With DFT-PBEsol, we obtain for Ga1 In1 O6 Sc2 (R3) (remark: doubtful) a directionally averaged hole effective mass (harmonic mean) of 2.253 m_e.
Calculations on Li1 Na1 O6 Ta2 (R3) with DFT-r2SCAN (remark: doubtful) yield a directionally averaged hole effective mass (harmonic mean) of 2.244 m_e.
With LDA (VWN), we obtain for an ultrathin sheet of 2H-tungsten ditelluride (P6₃/mmc) (2 layers) a directionally averaged hole effective mass (harmonic mean) of 0.423 m_e.
Calculations on YNbO₄ (yttrium niobate) (P2₁) with r2SCAN+rVV10 yield a directionally averaged hole effective mass (harmonic mean) of 1.736 m_e.
With DFT-PBE, we obtain for KSbSe2 (P2/c) a directionally averaged hole effective mass (harmonic mean) of 1.404 m_e.
With PBE+D3(BJ), we obtain for β-lead(II) oxide (Pbcm) a directionally averaged hole effective mass (harmonic mean) of 2.232 m_e.
With PBE+D3(BJ), we obtain for Ga9 In3 S9 Se1 Te2 (P31m) a directionally averaged hole effective mass (harmonic mean) of 0.307 m_e and an alloy formation enthalpy from the P3m1 parent compounds InGa₃SeS₃ and InGa₃TeS₃ of -2.990 meV per atom.
With PBE+D3, we obtain for Mg2 N4 Si1 Sn1 (I-4) a directionally averaged hole effective mass (harmonic mean) of 1.058 m_e.
With rSCAN, we obtain for Ge2 S1 Se2 Sn2 Te1 (Pm) a directionally averaged hole effective mass (harmonic mean) of 0.275 m_e.
With DFT-PBEsol, we obtain for O6 Sr2 Ti1 Zr1 (P4/mcc) (remark: doubtful) a directionally averaged hole effective mass (harmonic mean) of 2.226 m_e.
Calculations on In3 O6 Sc1 (Cm) with SCAN (remark: doubtful) yield a directionally averaged hole effective mass (harmonic mean) of 1.954 m_e.
With rev-vdW-DF2, we obtain for Ga1 In3 Se4 (P3m1) (remark: doubtful: the gap is so narrow that the bands may be inverted) a directionally averaged hole effective mass (harmonic mean) of 0.090 m_e.